Computed values

We ran r2SCAN+rVV10//rev-vdW-DF2 on SiH3 on Mo(321) with 3.6 preadsorbed N(CH3)2 per nm² (in-plane cell area 1.11 nm²) (remark: the same calculation in rev-vdW-DF2 missed its lab check on clean surfaces; an adsorbed state may be short-lived) and found that its reaction energy of formation from gaseous SiH4 and gaseous H2 is -1.94 eV and its coverage-induced change in adsorption energy from the clean surface (positive if weaker) is 0.80 eV.

When V_Ga near the interface of Al2O3 with the As-terminated (001) face of In0.5Ga0.5As (5.4 Å into the In0.5Ga0.5As from interface 1, the upper As-terminated (001) face of In0.5Ga0.5As against Al2O3, at a site bonded to 4 As, Fermi level at the VBM of In0.5Ga0.5As, against α-Ga) is calculated with HSE06 hybrid DFT (remark: one site in one model; the defect moves or rebonds away from this site; a hybrid's energy for a metal is a doubtful reference; not checked against measurements), the E^f (q = +3) is 2.48 eV, the E^f (q = +2) is 2.60 eV and the E^f (q = +1) is 2.29 eV.

We ran rev-vdW-DF2 on CH2OH adsorbed on Rh(111) precovered with 11.9 F per nm² (1.01 nm² cell) (remark: this method missed its lab check on clean surfaces; includes a transfer of charge that depends on the cell, and is probably overstated) and found that its formation energy relative to CH4(g), H2O(g) and H2(g) is -0.05 eV.

When SiH2CH3 on nickel-terminated δ-Ni2Si(100) (axes b < a < c) with a pre-existing silicon coverage of 13.4 atoms per nm² (in-plane cell area 1.05 nm²) is calculated with r2SCAN+rVV10//rev-vdW-DF2 (remark: the same calculation in rev-vdW-DF2 missed its lab check on clean surfaces; the surface itself rearranges), the formation energy relative to CH4(g), SiH4(g) and H2(g) is -1.00 eV and the coverage-induced change in adsorption energy from the clean surface (positive if weaker) is 1.05 eV.

When interstitial O in non-crystalline Ga-Zn oxide of metal ratio Ga:Zn = 1:2 (site stable as a peroxide at charge 0, O coordinated by Ga (1.94 Å) and Ga (1.94 Å), its partner O by Zn (2.05 Å) and Zn (2.06 Å), with E_F at the CBM and the chemical potential taken from ½O2) is calculated with HISS (remark: a learned potential made the glass; not checked against measurements, and a related check on crystals missed; one site in one model; a lower form exists; includes a lasting rearrangement of the glass), the defect formation energy E^f[X^q] for q = -2 is -2.75 eV.

We ran rev-vdW-DF2 on NH2 adsorbed on Ru(10-15) precovered with 1.8 (Cp) per nm² (1.69 nm² cell) (remark: this method missed its lab check on clean surfaces) and found that its reaction energy of formation from gaseous NH3 and gaseous H2 is -1.10 eV.

We ran optB88-vdW//rev-vdW-DF2 on a single W atom bound to the Si-terminated tetragonal WSi2(112) slab already carrying 14.5 O adatoms per nm² (in-plane cell area 1.24 nm²) (remark: the same calculation in rev-vdW-DF2 missed its lab check on clean surfaces; the surface itself rearranges; the layer rearranges into a higher form than its reference, and a lower one may exist; an adsorbed state may be short-lived; the layer has a lower arrangement that the search missed; may include a further rebuilding of the surface) and found that its formation energy referenced to solid W is 1.17 eV and its coverage-induced change in adsorption energy from the clean surface (positive if weaker) is -0.27 eV.

When an N vacancy near the interface of Si2N2O on Si(001) (2.4 Å into the amorphous Si2N2O from interface 1, at a site bonded to 3 Si, Fermi level at the VBM of Si, against N2 molecules) is calculated with HSE06 hybrid DFT (remark: one site in one model; the defect moves or rebonds away from this site; not checked against measurements), the E^f (q = +1) is 2.43 eV.

When Ga on Si's site near the interface of Si3N4 on the polar faces of Al0.25Ga0.75N (1.7 Å into the amorphous Si3N4 from interface 1, the metal face, (0001), of Al0.25Ga0.75N against Si3N4, at a site bonded to 4 N, Fermi level at the VBM of Al0.25Ga0.75N, against α-Ga and Si) is calculated with HISS (remark: one site in one model; a hybrid's energy for a metal is a doubtful reference; not checked against measurements), the E^f (q = +1) is 2.73 eV, the E^f (q = 0) is 3.78 eV and the E^f (q = -1) is 5.31 eV.

We ran r2SCAN meta-GGA on interstitial O near the interface of SiO2 on Si(111) (5.6 Å into the amorphous SiO2 from interface 2, bonded to 2 Si at charge 0, bonded to 2 Si at charge -2, Fermi level at the VBM of Si, against O2 molecules) (remark: one site in one model; the defect moves or rebonds away from this site; not checked against measurements) and found that its E^f (q = 0) is 1.35 eV and its E^f (q = -1) is 1.14 eV.

We ran RPBE//rev-vdW-DF2 on Pt(111) with adsorbed CH3N(CH)CH (remark: the same calculation in rev-vdW-DF2 missed its lab check) and found that its formation energy relative to CH4(g), NH3(g) and H2(g) is 4.11 eV.

We ran rev-vdW-DF2 on Al(C2H5)(hfac) adsorbed on Al/Cu-terminated θ-CuAl2(101) (hfac: hexafluoroacetylacetonate) (remark: this method missed its lab check) and found that its formation energy referenced to solid Al and gas-phase CH4, H2O, HF and H2 is 7.51 eV.

When substitutional carbon on the silicon site in the vicinity of the polar-face 4H-SiC/SiO2 interface (1.3 Å into the amorphous SiO2 from interface 1, the Si face, (0001), of 4H-SiC against SiO2, at a site bonded to 4 O, Fermi level at the VBM of 4H-SiC, against graphite and Si) is calculated with r2SCAN meta-GGA (remark: one site in one model; not checked against measurements), the E^f (q = 0) is 6.37 eV.

We ran HSE06 hybrid DFT on interstitial O near the interfaces of the Hf0.5Zr0.5O2/SiO2 stack on Si(001) (1.9 Å into the amorphous Hf0.5Zr0.5O2 from interface 3, the second interface of SiO2 with Hf0.5Zr0.5O2, bonded to 1 Hf + 1 O + 1 Zr at charge 0, bonded to 1 Hf + 1 Zr at charge -2, Fermi level at the VBM of Si, against O2 molecules) (remark: one site in one model; not converged with the cell's size; not checked against measurements) and found that its E^f (q = 0) is 0.76 eV.

We ran r2SCAN meta-GGA on F_O in amorphous In-Ga-Zn-O (In:Ga:Zn = 1:1:2) (replacing O at a site with unrelaxed neighbours In at 2.04 Å, Zn at 2.07 Å, Zn at 2.10 Å, In at 2.17 Å, Fermi level set at the CBM, relative to ½F2 and ½O2 reservoirs) (remark: a learned potential made the glass; not checked against measurements; one site in one model) and found that its defect formation energy E^f[X^q] for q = +1 is -1.39 eV.

When SiH on Si/Ti-terminated Ti5Si3(0001) is calculated with RPBE//rev-vdW-DF2 (remark: the same calculation in rev-vdW-DF2 missed its lab check; the program warned about an electronic state), the reaction energy of formation from gaseous SiH4 and gaseous H2 is -0.44 eV.

We ran HSE06 hybrid DFT on H_i near the o-HfO2(100)/a-SiO2 interface (6.4 Å into the amorphous SiO2 from interface 1, bonded to 1 O at charge +1, bonded to 1 Si at charge -1, Fermi level at the VBM of orthorhombic HfO2, against H2 molecules) (remark: one site in one model; not checked against measurements) and found that its E^f (q = +1) is -2.43 eV.

When O_i near the a-Al2O3/a-InGa3Zn2O8 interface (0.8 Å into the amorphous InGa3Zn2O8 from interface 1, bonded to 1 O + 1 Zn at charge +1, bonded to 1 Al + 1 Ga + 1 Zn at charge -2, Fermi level at the VBM of amorphous InGa3Zn2O8, against O2 molecules) is calculated with HSE06 hybrid DFT (remark: one site in one model; includes a wider rearrangement of the stack; the defect moves or rebonds away from this site; its depth differs with its charge; not checked against measurements), the E^f (q = -1) is 3.70 eV.

When C on Si's site near the interface of pseudomorphic Si0.75Ge0.25 on Si(001) (2.0 Å into the Si from interface 1, at a site bonded to 4 Si, Fermi level at the VBM of Si0.75Ge0.25, against graphite and Si) is calculated with HISS (remark: one site in one model; not checked against measurements), the E^f (q = 0) is 1.80 eV.

When CH adsorbed on Ir(111) precovered with 3.9 N per nm² (1.03 nm² cell) is calculated with optB88-vdW//rev-vdW-DF2 (remark: the same calculation in rev-vdW-DF2 missed its lab check on clean surfaces), the reaction energy of formation from gaseous CH4 and gaseous H2 is 0.91 eV and the coverage-induced change in adsorption energy from the clean surface (positive if weaker) is 0.42 eV.

When an N vacancy near the interface of Si3N4 on GaN(1-100) (3.5 Å into the amorphous Si3N4 from interface 2, at a site bonded to 3 Si, Fermi level at the VBM of GaN, against N2 molecules) is calculated with r2SCAN meta-GGA (remark: one site in one model; the defect moves or rebonds away from this site; not checked against measurements), the E^f (q = -1) is 7.18 eV.

We ran optB88-vdW//rev-vdW-DF2 on surface-bound SiFN(CH3)2 on silicon-terminated Mo5Si3(110) (remark: the same calculation in rev-vdW-DF2 missed its lab check) and found that its E_form relative to CH4, NH3, SiH4, HF and H2 gases is -0.98 eV.

We ran rev-vdW-DF2 on RhCl2 adsorbed on Al/Rh-terminated RhAl(110) precovered with 5.9 AlCl per nm² (1.01 nm² cell) (remark: this method missed its lab check on clean surfaces; the layer rearranges into a higher form than its reference, and a lower one may exist; an adsorbed state may be short-lived) and found that its formation energy with Rh(s), HCl(g) and H2(g) as reference states is 0.23 eV and its coverage-induced change in adsorption energy from the clean surface (positive if weaker) is 1.87 eV.

We ran r2SCAN+rVV10//rev-vdW-DF2 on Ru(CH3CH(CH2)CH3)Cl3 on the mixed Al/Ru termination of RuAl(110) (remark: the same calculation in rev-vdW-DF2 missed its lab check; the slab's lower magnetic state isn't used) and found that its formation energy ΔE_f with respect to solid ruthenium and gaseous CH4, HCl and H2 is -1.04 eV.

When MoO adsorbed on Si-terminated Mo3Si(110) precovered with 11.8 O per nm² (in-plane cell area 1.35 nm²) is calculated with rev-vdW-DF2 (remark: this method missed its lab check on clean surfaces; the surface itself rearranges; the layer rearranges into a higher form than its reference, and a lower one may exist; the layer has a lower arrangement that the search missed), the formation energy with Mo(s), H2O(g) and H2(g) as reference states is 0.49 eV.

When O_i near the SiO2/GaN interface, both polar faces of GaN (0.8 Å into the amorphous SiO2 from interface 1, the Ga face, (0001), of GaN against SiO2, bonded to 2 Ga + 1 Si at charge +1, bonded to 1 Ga + 1 Si at charge -2, Fermi level at the VBM of GaN, against O2 molecules) is calculated with HSE06 hybrid DFT (remark: one site in one model; the defect moves or rebonds away from this site; not checked against measurements), the E^f (q = +1) is -0.38 eV, the E^f (q = 0) is 0.06 eV, the E^f (q = -1) is 2.25 eV and the E^f (q = -2) is 4.17 eV.

We ran HSE06 hybrid DFT on N-on-O substitutional defect near the amorphous HfO2/amorphous InGaZn4O7 heterointerface (0.7 Å into the amorphous HfO2 from interface 2, at a site bonded to 3 Hf, Fermi level at the VBM of amorphous InGaZn4O7, against N2 molecules and O2 molecules) (remark: one site in one model; not converged with the cell's size; not checked against measurements) and found that its E^f (q = +1) is 2.86 eV.

We ran HSE06 hybrid DFT on F_i defect in amorphous In-Ga-Zn oxide, cation ratio In:Ga:Zn = 2:3:1 (site where it relaxes to a fluoride ion in charge state -1, F coordinated to two In atoms at 2.12 and 2.17 Å, E_F at the CBM, relative to ½F2) (remark: a learned potential made the glass; not checked against measurements; one site in one model; includes a lasting rearrangement of the glass) and found that its defect formation energy E^f[X^q] for q = -1 is -2.68 eV.

We ran optB88-vdW//rev-vdW-DF2 on RuCl2 adsorbed on Ru/Si-terminated CsCl-type RuSi(110) precovered with 14.4 Si per nm² (in-plane cell area 0.97 nm²) (remark: the same calculation in rev-vdW-DF2 missed its lab check on clean surfaces; the surface itself rearranges; an adsorbed state may be short-lived) and found that its formation energy with Ru(s), HCl(g) and H2(g) as reference states is -2.16 eV and its coverage-induced change in adsorption energy from the clean surface (positive if weaker) is -0.98 eV.

We ran HSE06 hybrid DFT on O_i near the HfO2/GaN(0001) interface (3.5 Å into the amorphous HfO2 from interface 1, the Ga face, (0001), of GaN against HfO2, bonded to 3 Hf + 1 O at charge 0, bonded to 4 Hf at charge -2, Fermi level at the VBM of GaN, against O2 molecules) (remark: one site in one model; not converged with the cell's size; not checked against measurements) and found that its E^f (q = -1) is 2.24 eV.

We ran optB88-vdW//rev-vdW-DF2 on CH2CHCH2 on Si-terminated NiSi2(111) with 2.6 preadsorbed Si atoms per nm² (in-plane cell area 1.15 nm²) (remark: the same calculation in rev-vdW-DF2 missed its lab check on clean surfaces) and found that its reaction energy of formation from gaseous CH4 and gaseous H2 is 2.31 eV and its coverage-induced change in adsorption energy from the clean surface (positive if weaker) is 0.18 eV.

We ran HISS on an O2 molecule at an interstitial site in amorphous InGaZnO with an In:Ga:Zn ratio of 5:1:6 (for E_F at the CB minimum and a reservoir of O2 gas, at the edge of a void where it settles at charge 0 as triplet O2, one O having zero metal coordination and its partner attached to Zn at 2.32 Å) (remark: a learned potential made the glass; not checked against measurements, and a related check on crystals missed; without dispersion; one site in one model; includes a lasting rearrangement of the glass) and found that its defect formation energy E^f[X^q] for q = -2 is -0.74 eV.